With transition-state theory on rev-vdW-DF2//r2SCAN+rVV10, we obtain for the reaction OH* + EtSH → SEt* + H2O (EtSH = ethanethiol) on methylated amorphous SiO2 (a model of SiOCH), with 2.8 Si-CH3 and 1.4 OH per nm² (1.45 nm² cell, gas at 10 Pa) (remark: this method missed its lab check on sticking probabilities; one patch of a glass that a learned potential made; the slab may have a lower form; with estimated vibrations) an Ea(from adsorbed state, 250 °C) in the Arrhenius rate law of 1.55 eV, a log10(k/s⁻¹) from the adsorbed state at 250 °C of -3.5, a common logarithm of the rate coefficient for the reverse process (per second) at 250 °C of 4.2 and a log10 of the probability of reaction per gas-surface collision at 250 °C of -14.8. Calculations on the reaction Mo(CO)6 → Mo(CO)5* + CO at a full inhibitor layer of methanesulfonic acid (bound by MeSO3H + NH2* → CH3SO3* + NH3; 3.4 per nm²), less one molecule per cell, on a-Si3N4 surface bearing 4.3 NH2 groups and 4.3 NH groups per nm² (cell footprint 1.16 nm², gas pressure set to 10 Pa) with transition-state theory on ωB97M-V//r2SCAN+rVV10 (remark: not checked against measurements; its edge-sharing tetrahedra may be unusually reactive; one patch of a glass that a learned potential made; the slab has a lower form; with estimated vibrations) yield an Ea(from adsorbed state, 250 °C) in the Arrhenius rate law of 1.43 eV, a log10(k/s⁻¹) from the adsorbed state at 250 °C of -1.8, a common logarithm of the rate coefficient for the reverse process (per second) at 250 °C of 6.4 and a log10 of the probability of reaction per gas-surface collision at 250 °C of -12.0. Calculations on the reaction BuCCH → C6H9* + H* (by C-H scission; BuCCH = 1-hexyne) on bare Ru(0001) (1.01 nm² cell, gas at 10 Pa) with transition-state theory on rev-vdW-DF2//r2SCAN+rVV10 (remark: this method missed its lab check on sticking probabilities) yield an Ea(from adsorbed state, 250 °C) in the Arrhenius rate law of 0.55 eV, a log10(k/s⁻¹) from the adsorbed state at 250 °C of 7.9, a common logarithm of the rate coefficient for the reverse process (per second) at 250 °C of 6.4 and a log10 of the probability of reaction per gas-surface collision at 250 °C of 0.0. With transition-state theory on r2SCAN+rVV10, we obtain for the reaction [C4H3N]H* + HfCl4 → [C4H3N]HfCl3* + HCl at a full inhibitor layer of pyrrole (bound by pyrrole → C4H4N* + ½ H2; 4.7 per nm²) on clean (110) facet of W (cell footprint 1.48 nm², gas pressure set to 10 Pa) (remark: not checked against measurements; with estimated vibrations) an Ea(from adsorbed state, 250 °C) in the Arrhenius rate law of 0.94 eV, a log10 of the first-order pre-exponential factor for reaction of the adsorbed species in s⁻¹ at 250 °C of 11.3, a log10(k/s⁻¹) from the adsorbed state at 250 °C of 2.2 and a log10 of the probability of reaction per gas-surface collision at 250 °C of -9.1.